First-principles data

| Crystal | Space group | Case | Functional | Remark | Result |
|---|---|---|---|---|---|
| cobalt disilicide | Fm-3m | CaF2 prototype, biaxial strain ε_xx = ε_yy > 0 with σ_zz = 0, z normal to (111) | r2SCAN meta-GGA | not checked against measurements; approximate; only a few wavevectors were tested | true stress at the first instability (by a soft phonon) 17.5 GPa; engineering biaxial strain at the first instability 5.4 % |
| (42-63) twin boundary in A3 Ru | - | - | GGA-PBEsol | not checked against measurements | work of separation 5.38 J/m² |
| gaseous OsO2(CH3O)(OH) | - | - | ωB97X-D3(BJ) | - | dipole moment 3.09 D |
| near-surface C out-diffusion in Rh(110) | - | θ_C = 1.6 nm⁻², IS: lowest subsurface minimum at depth ≤ 2.15 Å, FS: lowest on-surface minimum | RPBE + harmonic transition-state theory on rescaled rev-vdW-DF2 geometries and vibrations | - | log10 of the rate constant in s⁻¹ (200 °C) 10.4; log10 of the rate constant in s⁻¹ (300 °C) 10.9; log10 of the rate constant in s⁻¹ (400 °C) 11.3 |
| amorphous TiO2 with 4.1 OH per nm² | - | reaction OH* + AcOH → OAc* + H2O (AcOH = acetic acid), 1.46 nm² cell, gas at 10 Pa | transition-state theory on rev-vdW-DF2//r2SCAN+rVV10 | this method missed its lab check on sticking probabilities; one patch of a glass that a learned potential made | log10 of the net rate per site in s⁻¹, ignoring competing reactions (150 °C) 4.5; log10 of the net rate per site in s⁻¹, ignoring competing reactions (250 °C) 4.5; log10 of the net rate per site in s⁻¹, ignoring competing reactions (350 °C) 4.4; log10 of the net rate per site in s⁻¹, ignoring competing reactions (450 °C) 4.4 |
| methylated amorphous SiO2 (a model of SiOCH), with 2.8 Si-CH3 and 1.4 OH per nm² | - | reaction O-H* + AlHMe2 → O-AlMe2* + H2 (AlHMe2 = hydridodimethylaluminium), 1.45 nm² cell | rev-vdW-DF2//r2SCAN+rVV10 | r2SCAN+rVV10 missed its lab check on barriers; one patch of a glass that a learned potential made; the slab may have a lower form | activation barrier (from the adsorbed state) 0.37 eV; transition-state energy (relative to the separated reactants) -0.64 eV |
| amorphous InGaZnO4 of low density (4.75 g/cm³) | - | O atom (bonded to 1 In, 1 Ga and 1 Zn; 3.03 Å from the defect) at an O vacancy (charge 0; the missing O was bonded to 1 In and 2 Ga; nearest metals Ga at 1.5 Å, In at 1.9 Å, Ga at 2.7 Å, Zn at 3.2 Å and Zn at 3.3 Å) | HSE06 on r2SCAN geometries | such values missed their lab check; a learned potential made the glass | quadrupole coupling C_Q of ¹⁷O 5.36 MHz |
| amorphous Al2O3 | - | reaction Al-O + NH3 → Al-NH2 + H-O of one molecule with one Al-O bond, at one 1.82 Å bond picked as typical, with the attacked Al bonded to 5 O, and the leaving O to 3 Al at angles of 118° and 132° to the bond | transition-state theory on r2SCAN+rVV10 | not checked against measurements; a learned potential made the glass; other bonds change too; the search is unsure in glasses with a metal; the attacked bond doesn't fully break; no tunnelling or back reaction | log10 of the rate per bond in s⁻¹ (in equilibrium with the gas at 1 bar, 400 °C) -14.8; log10 of the rate per bond in s⁻¹ (in equilibrium with the gas at 1 bar, 900 °C) -6.6 |